Calculated properties

[r2SCAN] Be-doped SiGe (F-43m, 7.3×10²⁰ cm⁻³, 3.12% of Si sites substituted), atomically ordered alloy, regular array of charge-neutral dopants, local symmetry -43m, undoped lattice constants from r2SCAN (remark: not checked against measurements): ⟨d_NN⟩ around Be = 2.262 Å, Be displacement from the substitutional site = 0.00 Å, mean undoped-host bond length at the substitution site = 2.402 Å